First-principles data

the reaction Ru(CH2CHCHCH2)(PhEt)* → Ru(CH2CHCHCH)(PhEt)* + H* on Ru(10-15) precovered with 5.9 NH per nm², 1.69 nm² cell, PhEt: ethylbenzene by r2SCAN+rVV10//rev-vdW-DF2 (remark: the same calculation in rev-vdW-DF2 missed its lab check on clean surfaces' barriers; the layer rearranges into a higher form than its reference, and a lower one may exist; the search may have missed a lower arrangement of the layer; it binds differently on the clean surface) => coverage-induced shift of the transition-state energy from its clean-surface value, both relative to the gas phase 1.87 eV
reaction Al(CH3)3* → Al(CH3)2* + CH3* on Al-terminated RuAl(100) precovered with 2.5 Me-amd per nm², 1.61 nm² cell, Me-amd: N,N'-dimethylacetamidinate by RPBE//rev-vdW-DF2 (remark: the layer rearranges into a higher form than its reference, and a lower one may exist; the clean surface's cell may differ in width) => coverage-induced shift of the transition-state energy from its clean-surface value, both relative to the gas phase 1.63 eV
the reaction MoBr4* → MoBr3* + Br* on Mo(110) precovered with 3.6 C2H5 per nm², 1.12 nm² cell by optB88-vdW//rev-vdW-DF2 (remark: the same calculation in rev-vdW-DF2 missed its lab check on clean surfaces' barriers; the saddle has no imaginary mode on a rigid slab; the clean surface's value is doubtful; an earlier saddle may be higher; further bonds break past the saddle) => coverage-induced shift of the transition-state energy from its clean-surface value, both relative to the gas phase 1.55 eV
reaction RhCp(CO)2* + O* → Rh(CO)2* + cyclo[CH(O)CHCHCHCH]* on Rh(211) precovered with 7.9 O per nm², A = 1.78 nm² by r2SCAN+rVV10//rev-vdW-DF2 (remark: the same calculation in rev-vdW-DF2 missed its lab check on clean surfaces' barriers; the layer rearranges into a higher form than its reference, and a lower one may exist; the slab's lower magnetic state isn't used; the clean surface's cell may differ in width) => coverage-induced shift of the transition-state energy from its clean-surface value, both relative to the gas phase 2.91 eV
reaction Ir(EtCp)(cod)* → Ir(EtCp)* + cod* on Ir(211) precovered with 7.7 O per nm², 1.82 nm² cell, cod: 1,5-cyclooctadiene by rev-vdW-DF2 (remark: this method missed its lab check on clean surfaces' barriers; the clean surface was searched harder than the layer; it binds differently on the clean surface) => coverage-induced shift of the transition-state energy from its clean-surface value, both relative to the gas phase 2.69 eV
Co(CH2CHCH2)(CO)3* ⟶ Co(CH2CHCH2)(CO)2* + CO* on Co/Si-terminated CoSi(100) with a CH3 areal density of 5.1 per nm², A = 1.56 nm² by RPBE//rev-vdW-DF2 (remark: the clean surface's value is doubtful) => coverage-induced shift of the transition-state energy from its clean-surface value, both relative to the gas phase 1.48 eV